Simulation summary

Q: What does rev-vdW-DF2 give for the reaction CH3C(CH)(CH3)NH2* → CH3C(C)(CH3)NH2* + H* on W(110) (remark: not checked against measurements)?
A: The ΔE_rxn (species adsorbed separately) is -0.72 eV.

Q: What does HSE06-D3(BJ)//r2SCAN+rVV10 give for the etch step (*O)3Si(OH) + HF(g) → (*O)2SiF(OH) + *OH (HF breaking the Si-O back bond, with a neighbouring group of the surface as the proton's relay) on a-SiO2 with a free-OH surface coverage of 1.4 groups/nm² (initial coordination shell of the reacting Si: 4 O at 1.62, 1.63, 1.65 and 1.66 Å, scissile bond 1.63 Å, supercell area 1.45 nm²) (remark: not checked against measurements; one patch of a glass that a learned potential made; one site of one small amorphous model; the surface is metastable, as it has a lower form)?
A: The energy of reaction from isolated reactants to product at the most favorable site sampled is -2.04 eV.

Q: What does r2SCAN+rVV10//rev-vdW-DF2 give for the reaction Ir(Cp)* + O* → Ir(cyclo[CCHCHCHCH])* + OH* on Ir(100) (remark: this method puts whole depositions too far uphill; an adsorbate's ring lies on the surface, and has nearly left its metal)?
A: The ΔE_rxn (species adsorbed separately) is 0.04 eV.

Q: What does optB88-vdW//rev-vdW-DF2 give for HCN(ads) → CN(ads) + H(ads) on Al-terminated Ni2Al3(10-11) (remark: not checked against measurements)?
A: The ΔE_rxn (species adsorbed separately) is 0.44 eV.

Task: estimate the PBE0-D3(BJ) on r2SCAN+rVV10 geometries result for the reaction Al-N + H2 → Al-H + H-N of one molecule with one Al-N bond in amorphous phase of Al3O3N (scission of one typical 1.97 Å bond, first shell of attacked Al: 3 O + 2 N, of departing N: 4 Al, Al–N–Al angles involving this bond 88°, 98° and 124°) (remark: the same calculation in r2SCAN+rVV10 missed its lab check on reaction energies; a learned potential made the glass; other bonds change too; the search is unsure in glasses with a metal).
Answer: energy of reaction from the separated gas molecule and glass, negative when energetically favored 1.92 eV

Q: What does ωB97M-V//r2SCAN+rVV10 give for the reaction CH3* → CH2* + H* (decomposition of an adsorbed fragment; the group's H moves to a surface Si atom that is bonded to its site) at the two atoms of one dimer (Si-CH3 and bare Si) on 3C-SiC(001)-2×1, otherwise covered with H (in-plane supercell area 1.52 nm²) (remark: not checked against measurements)?
A: The ΔE_rxn is 0.56 eV.

Q: What does r2SCAN+rVV10 give for the ligand transfer F* + AlCl(CH3)2 → CH3* + AlFCl(CH3), which hands CH3 to a top Al atom (originally bonded to 3 O and 3 F; already with 1 CH3 in place of as many F) on fluorinated α-Al2O3(0001) with 15.3×10¹⁴ F/cm² (1.37 nm² slab cell) (remark: not checked against measurements; a surface atom is also pulled from its site; other bonds change too)?
A: The E(adsorbed products) − E(separated reactants) is 0.46 eV.

Task: estimate the rev-vdW-DF2 on r2SCAN+rVV10 geometries result for the reaction Ga-O + HF → Ga-F + H-O of one molecule with one Ga-O bond in amorphous Ga2O3 (at one 1.84 Å bond picked as typical, with the attacked Ga bonded to 5 O, and the leaving O to 3 Ga at angles of 99° and 129° to the bond) (remark: the same calculation in r2SCAN+rVV10 missed its lab check on reaction energies; a learned potential made the glass; other bonds change too; the search is unsure in glasses with a metal; the attacked bond doesn't fully break).
Answer: energy of reaction from the separated gas molecule and glass, negative when energetically favored -0.35 eV

Task: estimate the rev-vdW-DF2 result for the surface step Al(CH3)3Cl* → Al(CH3)2Cl* + CH3* on Al-terminated ZrAl3(110) with the D0₂₃ structure (remark: this method puts whole depositions too far uphill).
Answer: ΔE_rxn (species adsorbed separately) -0.69 eV

Q: What does rev-vdW-DF2 give for the reaction Si3H8* → SiH3SiH2* + SiH3* on Si-terminated Mo3Si(110) precovered with 5.9 I per nm² (1.35 nm² cell) (remark: not checked against measurements; it may split as it lands; an adsorbed state may be short-lived)?
A: The ΔE_rxn (species adsorbed separately) is 0.48 eV.

Q: What does optB88-vdW//rev-vdW-DF2 give for the reaction NiO(tmeda)* → Ni(tmeda)* + O* on Ni(111) (tmeda: tetramethylethylenediamine) (remark: this method puts whole depositions too far uphill)?
A: The ΔE_rxn (species adsorbed separately) is 0.03 eV.

Q: What does r2SCAN+rVV10//rev-vdW-DF2 give for the reaction Si2H6* + F* → SiH3SiH2* + HF* on the Si/Ti-terminated Ti5Si3(0001) surface (remark: not checked against measurements; run without spin, with rev-vdW-DF2's change with spin added; the program warned about an electronic state)?
A: The ΔE_rxn (species adsorbed separately) is 2.09 eV.

Task: estimate the RPBE//rev-vdW-DF2 result for the dissociation of BOC(CH3)(CHC(CH3)(O))* into acac* and B* on Rh(100) (acac: acetylacetonate) (remark: not checked against measurements).
Answer: ΔE_rxn (species adsorbed separately) 0.21 eV

Q: What does rev-vdW-DF2//r2SCAN+rVV10 give for the etch step (*N)2(*NH)SiF + HF(g) + HF(g) → (*N)(*NH)SiF2 + *NH + HF(g) (HF breaking the Si-N back bond (to *N), with a second HF as the proton's relay) on a-Si3N4 with coverages of 4.3 nm⁻² for F and 4.3 nm⁻² for NH (fourfold-coordinated Si, initially 1.59 Å from F and 1.69/1.80/1.84 Å from its N neighbors, 1.80 Å bond dissociates, 1.16 nm² simulation cell) (remark: not checked against measurements; its edge-sharing tetrahedra may be unusually reactive; one patch of a glass that a learned potential made; one site of one small amorphous model; the surface is metastable, as it has a lower form)?
A: The final-state energy relative to the separated reactants (products still adsorbed) is -0.57 eV.

Q: What does rev-vdW-DF2 on r2SCAN+rVV10 geometries give for the reaction Mg-O + HCl → Mg-Cl + H-O of one molecule with one Mg-O bond in amorphous phase of MgSiO3 (for cleavage of one typical Mg–O bond of length 2.1 Å, Mg center bound to 5 O, departing O bound to 1 Si and 3 Mg, angles at O of 89°, 94° and 141° to the bond) (remark: the same calculation in r2SCAN+rVV10 missed its lab check on reaction energies; a learned potential made the glass; other bonds change too; the search is unsure in glasses with a metal; the molecule falls apart with no barrier; includes a settling of the glass itself)?
A: The energy of reaction from the separated gas molecule and glass, negative when energetically favored is 0.08 eV.

Task: estimate the r2SCAN+rVV10//rev-vdW-DF2 result for MoI4_ads + H_ads → MoI3_ads + HI_ads on mixed Mo/Si-terminated tetragonal MoSi2(110) (remark: this method puts whole depositions too far uphill).
Answer: ΔE_rxn (species adsorbed separately) 1.73 eV